When L12 TiRh₃ is calculated with RPA@r2SCAN, the heat of formation is -0.63 eV/atom.